Calculated properties

compound	symmetry	system	method	remark	electron affinity χ [eV]	measured
InGaAlP3	Cm	(010) surface, 6.0 Å film	revPBE+D3(BJ)	-	4.77	-
alpha-cristobalite SiO2	P41212	(100) surface, 10.1 Å film	hybrid DFT (HSE06)	-	4.70	SiO2 (amorphous): electron affinity 0.9 eV (298 K)
Ca<sub>2</sub>SbCl	P3m1	(11-20) slab, d<sub>slab</sub> = 11.4 Å	DFT (LDA)	-	3.08	-
MoWSe<sub>4</sub>	-	two-dimensional crystal	vdW-DF-cx	-	3.88	-
Al<sub>2</sub>NP	R3m	(11-20) slab, d<sub>slab</sub> = 5.2 Å	DFT (PBEsol)	-	4.44	-
PbSiC2	P3m1	(11-20) surface, 6.8 Å film	PBE+D3(BJ)	-	4.48	-
rhombohedral Al<sub>4</sub>C<sub>3</sub>	R-3m	(11-20) slab, d<sub>slab</sub> = 6.7 Å	hybrid DFT (HSE06)	-	3.00	-
gray As	R-3m	(11-20) surface, 5.7 Å film	vdW-DF2	doubtful: the k-points may have missed a band edge, or a crossing of bands	4.79	-
2H-WTe<sub>2</sub>	-	two-dimensional crystal, 4 layers thick	rev-vdW-DF2	-	3.96	-
CaWO4	I41/a	(001) surface, 5.8 Å film	DFT (PBEsol)	-	3.24	-
orthorhombic ZnGeN<sub>2</sub>	Pna2<sub>1</sub>	(100) slab, d<sub>slab</sub> = 8.3 Å	DFT (PBE)	-	4.42	-
ZnAlInO<sub>4</sub>	R3m	(11-20) slab, d<sub>slab</sub> = 4.9 Å	DFT (r2SCAN)	-	4.09	-
Zn3SSeTe	Cm	(010) surface, 6.1 Å film	DFT (LDA)	-	3.97	-
β-GaInO<sub>3</sub>	-	(100) slab, d<sub>slab</sub> = 12.7 Å	HSE06@PBE	-	4.52	-
PbCsBr<sub>3</sub>	Pnma	(010) slab, d<sub>slab</sub> = 9.0 Å	revPBE	-	2.58	-
ZnCdCl<sub>4</sub>	C2/m	two-dimensional crystal, 2 layers thick	optB88-vdW	-	4.27	-